Within r²SCAN, chromium at an interstitial site in zinc-blende Ge₀.₅Si₀.₅ (ordered model, charge +1, 5 unpaired electrons) is found to have an on-site IFC of Cr (isotropic) of 5.1 eV/Å².